[r2SCAN+rVV10] shorted PbTiO3 FeCAP (P4mm phase, (001) orientation) with SrO-terminated SrVO3(001) on both sides, 17 cation planes thick, ending in TiO2, cubic perovskite SrVO3 strained to fit the film, abrupt single-domain model, planes counted from the interface that the polarization points away from (remark: not checked against measurements): local density of states at the Fermi energy in cation plane 1 = 0.0065 per eV per cation, local density of states at the Fermi energy in cation plane 2 = 0.00027 per eV per cation, local density of states at the Fermi energy in cation plane 3 = 0.00019 per eV per cation, local density of states at the Fermi energy in cation plane 4 = 1.3e-05 per eV per cation, local density of states at the Fermi energy in cation plane 5 = 8.9e-06 per eV per cation, local density of states at the Fermi energy in cation plane 6 = 6.5e-06 per eV per cation
[scalar-relativistic r2SCAN] an isolated pair of neutral Kr and Te atoms, lowest electronic state found, spin-unrestricted: difference between the numbers of majority- and minority-spin electrons at 0.3 Å = 4, difference between the numbers of majority- and minority-spin electrons at 0.35 Å = 4, difference between the numbers of majority- and minority-spin electrons at 0.4 Å = 2, difference between the numbers of majority- and minority-spin electrons at 0.45 Å = 4, difference between the numbers of majority- and minority-spin electrons at 0.5 Å = 4, difference between the numbers of majority- and minority-spin electrons at 0.6 Å = 4
[PBEsol] B-substituted AlN in the rocksalt structure (B cation-site fraction 8.33%), 0 GPa, Al44B4N48 quasirandom supercell, single configuration (remark: the same calculation in r2SCAN+rVV10 missed its lab check): ΔE relative to wurtzite = 299.3 meV per formula unit
[r2SCAN with semicore states] amorphous InGaZnO4, O atom (bonded to 1 In, 1 Ga and 2 Zn at 1.88 to 2.18 Å), defect-free, quenched sample 3 (remark: such values missed their lab check; a learned potential made the glass): ¹⁷O NMR quadrupolar coupling parameter C_Q = -3.25 MHz
[LAK on r2SCAN geometries] amorphous indium gallium oxide with an atomic In:Ga ratio of 3:1, O atom (bonded to 3 In and 1 Ga; to 3 In without the defect; 3.04 Å from the defect) at an O vacancy holding one H (charge -1; as H on metal; the missing O was bonded to 3 In and 1 Ga; nearest metals In at 2.1 Å, Ga at 2.2 Å, In at 2.5 Å, In at 2.7 Å and In at 3.7 Å) (remark: such values missed their lab check; a learned potential made the glass; it may ionize in a larger cell; metals trap two of the electrons, and in HSE06 such forms are almost never as stable as charge +1): ¹⁷O NMR quadrupolar coupling parameter C_Q = -2.68 MHz
[rev-vdW-DF2] Al/Ni-terminated NiAl(110) with adsorbed CH2CH: net charge of the adsorbed species by Bader analysis = -0.90 e, ΔΦ_ads at an area of 0.94 nm² per adsorbate = -0.32 eV, highest adsorbate normal-mode frequency (harmonic approximation) = 3059 cm^-1
[optB88-vdW//r2SCAN+rVV10] bare (111) face of copper, tetrakis(dimethylamido)hafnium adsorbed on a full inhibitor layer of benzenethiol (bound by PhSH → C6H5S* + ½ H2; 5.4 per nm²), less one molecule per cell,, slab cell with a surface area of 1.48 nm² (remark: not checked against measurements): molecular adsorption energy, E(surface + molecule) − E(surface) − E(molecule) = -0.84 eV
[ωB97M-V/C-PCM//B3LYP-D4] cleavage of the B–O bond in the borosilicate glass model cluster B(OH)F-OSi(OH)3 by aqueous H3PO4, explicit solvation by 3 further H2O, 1 mol dm⁻³ etchant, by an associative mechanism (remark: this method missed its lab check; in ωB97M-V/SMD it lies below a neighboring minimum, so is no barrier from that side): Gibbs free energy of the first transition state (B-O bond formation and 2 H transfers) relative to the separated reactants at 25 °C = 21.7 kJ mol⁻¹